First-principles data

HfZrO4 (Pc, no. 7), Al-for-Zr substitution paired with an Y-for-Zr substitution, polar orthorhombic phase, Hf and Zr in alternate (001) planes, charge -1, spin 1/2, about C1 symmetry, nucleus: O with 1 Al at 1.91 Å, 1 Hf at 2.30 Å and 1 Y at 2.58 Å, with the most spin | HSE06 (remark: this charge is never the stable one) | oxygen-17 hyperfine interaction tensor eigenvalue closest to zero: 61.9 MHz | ¹⁷O HFC principal value Aii (second largest in magnitude): 62.0 MHz | largest-magnitude principal value of the ¹⁷O hyperfine tensor: -277 MHz | core-polarisation term of the isotropic ¹⁷O HFCC: 96.8 MHz
Lu-doped polar orthorhombic Hf0.5Zr0.5O2 (Pca2₁) with Lu on 6.25% of cation sites and charge-compensating vacancies on 1.56% of O sites, clamped to the polar phase's (111) plane at +2% biaxial strain, in its own lowest orientation, one quasi-random Hf15Zr15Lu2O63 cell | r2SCAN+rVV10 | mean atomic charge of Lu from Bader analysis: 2.21 e | mean atomic charge of Hf from Bader analysis: 2.73 e | mean atomic charge of Zr from Bader analysis: 2.69 e | mean atomic charge of O from Bader analysis: -1.36 e
4H-SiC, P-for-C substitution paired with a vanadium-for-Si substitution, in its lowest form at each charge | DD-r2SCAN (remark: not checked against measurements) | lowest principal value of the force dipole tensor at defect charge q = 0 (positive when it dilates the crystal): 13.4 eV | middle principal value of the elastic dipole tensor Pij at q = 0 (positive = expands the crystal): 26.9 eV | maximum eigenvalue of the elastic dipole tensor Pij for q = 0 (positive = expansive): 26.9 eV
zinc-blende CdTe (F-43m, no. 216), Cl-for-Te substitution paired with a Cd monovacancy, charge -1, atom: Te with 3 Cd at 2.77 to 2.79 Å, 2.5 Å from the defect | HSE06 ΔSCF on r2SCAN geometries (remark: such values missed their lab check, which had only other elements) | Te 3d core-level shift relative to the perfect crystal: -0.76 eV
α-cristobalite SiO2(101) with 4.9 single Si-OH groups per nm², reaction O-Ta(NMe2)4* + O → O-Ta(NMe2)3(NMeCH2)* + OH (hydrogen abstraction by a radical; following O-H* + Ta(NMe2)5 → O-Ta(NMe2)4* + HNMe2; the grafted Ta is bonded to one O of the surface), 1.63 nm² cell | RPBE//r2SCAN+rVV10 (remark: not checked against measurements; other bonds change too) | reaction energy after desorption of the gaseous product, relative to the separated reactants: -1.02 eV
SiOC(CH3)(CHC(CH3)(O))_ad → acac_ad + Si_ad on platinum (111), acac: acetylacetonate | optB88-vdW//rev-vdW-DF2 (remark: not checked against measurements) | reaction energy with each species adsorbed separately: 0.70 eV
a-GaZnO (Ga:Zn = 1:2), 14 O atoms (those within 4 Å of the defect) at an O vacancy holding one H (charge -1; as H on metal; the missing O was bonded to 1 Ga and 2 Zn; nearest metals Zn at 1.3 Å, Zn at 2.0 Å, Ga at 2.7 Å, Ga at 3.2 Å and Ga at 3.4 Å) | r2SCAN (remark: not checked against measurements; a learned potential made the glass; metals trap two of the electrons, and in HSE06 such forms are almost never as stable as charge +1; without the cell's charged background, about 0.2 eV higher per unit of positive charge) | average initial-state O 1s core-level binding energy shift relative to the same atoms in the defect-free structure: -0.17 eV
one Br atom on free-standing graphene with a divacancy rebuilt as three pentagons and three heptagons | RPBE-D3(0) on r2SCAN+rVV10 geometries (remark: barely checked against measurements) | binding energy at the most stable site (relative to the free atom, positive if bound): 1.15 eV | adsorption energy referenced to ½ Br2, at the deepest site: -0.04 eV | energy of the most stable site referenced to the pristine-sheet adatom: -0.35 eV
2H-WSe2 (space group P63/mmc) with O replacing 2.08% of the Se atoms (6.7×10²⁰ cm⁻³), bulk layered crystal, periodic array of neutral dopants, at the undoped r2SCAN+rVV10 lattice | r2SCAN+rVV10 (remark: not checked against measurements) | mean linear eigenstrain of the cell: -0.189 % | relative change in lattice parameter c on relaxing the cell: 0.180 % | relative linear expansion perpendicular to c expected on cell optimization: -0.373 % | Δa/a per unit doping concentration: -2.81 Å3 | theoretical band gap change due to dopant-induced lattice strain alone: 0.012 eV
clean MgO(100), F atom (in F5W; bonded to W, and to Mg of the surface; one of 3 alike) of the adsorbed product of the step WF6 → WF5* + F*, coverage 0.71 per nm² | r2SCAN on r2SCAN+rVV10 geometries (remark: the product may have lower forms) | initial-state Bader charge of F (no core hole): -0.74 e | net Bader charge of the core-ionized fluorine atom, core-hole charge included: -0.01 e | adsorbate's uptake of Bader electrons in response to core ionisation (overstates the charge transfer): 0.26 | CLS_max − CLS_min for F 1s over like atoms (initial state): 0.33 eV
RhAl (Pm-3m, no. 221), Re-for-Al substitution | PBEsol on r2SCAN geometries (remark: not checked against measurements) | heat of solution of rhenium (references: bulk Re and bulk Al): 4.38 eV
Hf(CpH)(NH2)Cl adsorbed on Hf/N-terminated HfN(100) | rev-vdW-DF2 | q_Bader(ads): -0.68 e | adsorbate-induced work function change, one adsorbate per 1.03 nm²: 0.27 eV | highest harmonic wavenumber of the adsorbate: 3423 cm⁻¹
monoclinic HfO2, Ca-for-Hf substitution paired with a W-for-Hf substitution, charge +1, spin 1/2, about C1 symmetry, nucleus: O with 2 Hf at 2.09 to 2.22 Å and 1 Ca at 2.27 Å, with the most spin | r2SCAN on HSE06 geometries (remark: this charge is never the stable one) | ¹⁷O NQCC: -13.2 MHz | Voronoi spin population of the atom: 0.744 electrons
hydroxylated monoclinic ZrO2(-111), with 4.5 bridging OH per nm², surface Zr atom (bonded to 6 O, and to F of the adsorbate; 1.6 Å below the adsorbate-free surface's top heavy atom) beside intact adsorbed CHF3, coverage 0.75 per nm² | HSE06 ΔSCF on r2SCAN+rVV10 geometries (remark: its lab check passed, but had no case like this; its calibration, in a metal, may not carry over; less sure for a transition metal in a compound) | Zr 3d5/2 binding energy (referenced to the vacuum level of the adsorbate-free surface, calibrated to one measured line): 185.94 eV
gas-phase reaction Hf(N(CH3)2)3Cp + cyclo[OSiH2OSiH2] → Hf(OSiH2OSiH2(cyclo[CHCHCHCHCH]))(N(CH3)2)3, second reactant: a molecular model of a siloxane ring of two Si; surface modeled: silica | ωB97X-D3(BJ) | q(Hf) (Hirshfeld, product): 0.74 e | Hirshfeld charge of the reaction-site Si atom in the product: 0.40 e
clean W(110) surface, gain peak (mostly the C-H stretch of CH bonded to two C and W) in the infrared difference spectrum (after less before, reacting groups only, field normal to the surface, 20 cm-1 line width) of the step aniline → NHPh* + H* (aniline dissociates at a bond to H), 1.1 nm² cell | r2SCAN+rVV10 (remark: such values missed their lab check in r2SCAN+rVV10; the product may have lower forms) | harmonic vibrational frequency: 3112 cm⁻¹